First-principles data

WC predicts that CuMo3 (space group Pm-3n) has a DOS near E_F (about ±0.2 eV) of 0.787 states/eV per atom.